First-principles data

With r²SCAN-D4//ωB97X-D3(BJ), we obtain for gaseous CF3OO (name: trifluoromethylperoxyl radical) (remark: this method's mean absolute error is over its lab check's limit) an adiabatic EA of 2.24 eV.